Computed values

cubic ZnS (100) with a cubic CuCl (100) overlayer, coincidence cell 2; r2SCAN+rVV10 (remark: this method missed its lab check); valence offset (film less substrate): 1.49 eV; conduction offset (film less substrate): -0.33 eV
I41/amd YSi2(001) on P-4m2 InGaP2(001) [zincblende (100)]; r2SCAN+rVV10 (remark: this method failed a lab check: work of separation); work of separation: 1.40 J/m²
InAs/InP on GaAs0.3125Sb0.6875(001); HSE06+SOC; electron barrier from the first layer into the second: 0.480 eV; hole barrier from the first layer into the second: 0.441 eV; theoretical first layer's gap: 0.317 eV; theoretical second layer's gap: 1.238 eV; vs expt.: the interface of InP with InAs: conduction band offset 0.5 eV (InP's edge is the higher)
tetragonal SnO2 (110) with a cubic BP (110) overlayer; r2SCAN+rVV10 with HSE06 band edges; valence offset (film less substrate): 2.42 eV; conduction offset (film less substrate): 1.52 eV
tetragonal MnIr (110) on a hexagonal CdSe (11-20) substrate; r2SCAN+rVV10 with HSE06 band edges (remark: this method failed a lab check: a barrier's change between two metals on one substrate); electron barrier: -0.39 eV; hole barrier: 1.85 eV
Al (001) coating on AlN (11−20); r2SCAN+rVV10; spacing: 2.02 Å
tetragonal Mn2Au (001) on an orthorhombic BiGaO3 (001) substrate; r2SCAN+rVV10 with HSE06 band edges (remark: this method failed a lab check: a barrier's change between two metals on one substrate); electron barrier: 0.44 eV; hole barrier: 2.50 eV
monoclinic Sc2Si2O7 (010) with a cubic ScPdSb (110) overlayer; r2SCAN+rVV10 with HSE06 band edges; valence offset (film less substrate): 4.86 eV; conduction offset (film less substrate): -1.13 eV